First-principles data

We ran binary-encounter-Bethe (BEB) theory on G0W0 levels//ωB97X-D3(BJ) on gaseous BCl(NH2)2 (name: diaminochloroborane) (remark: not checked against measurements) and found that its total electron-impact ionization cross section at 70 eV is 10.8 Å², its total electron-impact ionization cross section at 100 eV is 10.5 Å², its total electron-impact ionization cross section at 200 eV is 8.27 Å², its total electron-impact ionization cross section at 500 eV is 4.84 Å² and its total electron-impact ionization cross section at 1000 eV is 2.93 Å².